{"formula": "Cd3Mg2ZnS4Se2", "sg": "P3m1", "xc": "GGA-PBEsol", "energy of mixing from Cd3Zn3S4Se2 and Cd3Mg3S4Se2 in the P3m1 structure [meV/atom]": -2.289}